Formula & Space group & System & Theory & a$_{iso}$(¹⁷O) [MHz] & ¹⁷O dipolar hyperfine coupling T (A∥ = a$_{iso}$ + 2T) [MHz] & e²qQ/h for ¹⁷O [MHz] & Site spin magnetisation (Voronoi-cell integration) [electrons] \\
\hline
wurtzite ZnO & P6$_3$mc & zinc-site vacancy next to an aluminum-for-zinc substitution, charge +1, spin 1, about Cs symmetry, nucleus: O with 3 Zn at 1.89 to 1.91 Å, 3.47 Å from the atom with the most spin & DD-PBE0 on HSE06 geometries & -4.89 & -4.30 & 2.56 & 0.054 \\